Simulation summary

DFT (LDA) gives a bilayer of MoSSe (S-Mo-Se from the bottom) in AbA BcB stacking (anion positions in capital letters, lowest atomic plane first) (remark: not checked against measurements) an energy of the valence band top measured from the vacuum level above of -4.761 eV and an E_CBM w.r.t. the vacuum above the top surface of -3.845 eV.
HSE06 on r2SCAN geometries gives an O atom (bonded to 1 In and 3 Zn; 3.16 Å from the defect) at an O vacancy (charge 0; the missing O was bonded to 1 In and 3 Zn; nearest metals Zn at 1.8 Å, Zn at 1.8 Å, Zn at 1.8 Å, In at 2.2 Å and Zn at 3.1 Å) in a-In-Zn-O (cation ratio In:Zn = 1:3) (remark: such values missed their lab check; a learned potential made the glass; includes a lasting rearrangement of the glass; the sign means little, as η is near 1) a NQCC C_Q for ¹⁷O of 1.32 MHz.
transition-state theory on HSE06-D3(BJ)//r2SCAN+rVV10 gives the reaction NH3(g) → NH2* + H* (dissociative adsorption) at the two atoms of the upper terrace's last dimer (bare Si and bare Si) on H-covered Si(001)-(2×1) with rebonded SB step edges, apart from the reacting sites (4.73 nm² surface cell) (remark: r2SCAN+rVV10 missed its lab check on barriers) a log10(rate/s⁻¹) per free site from the gas at 1 Torr, 800 °C of 4.6, a log10(rate/s⁻¹) per free site from the gas at 1 Torr, 1000 °C of 4.3, a log10 of the rate constant in s⁻¹ from the adsorbed state at 400 °C of 8.2, a log10 of the rate constant in s⁻¹ from the adsorbed state at 600 °C of 9.3, a log10 of the rate constant in s⁻¹ from the adsorbed state at 800 °C of 9.9 and a log10 of the rate constant in s⁻¹ from the adsorbed state at 1000 °C of 10.4.
rev-vdW-DF2 gives an ordered monolayer of the sulfonic acid C12H26O3S (R-SO3H → RSO3* + ½ H2, R = dodecyl) on bare Mo(110) (3.58 molecules per nm², 1 per cell) (remark: this kind of calculation missed its lab check; such tilts were far too large) a polar angle of the tail axis measured from the substrate normal of 52 deg.